Calculated properties

HSE06 predicts that neutral antisite gallium on the zinc sublattice (Ga_Zn) (8-fold site) in Ca2Zn3InGa4 (P-4m2) (30-site supercell) has a density of states within about 0.4 eV of the Fermi energy of 0.247 states/eV per atom.